Computed values

r2SCAN gives Ti₃GaB₄ (space group Pmmm) an electron-phonon mass enhancement parameter λ of 0.268 and a 300 K electron mean free path of 8.466 nm.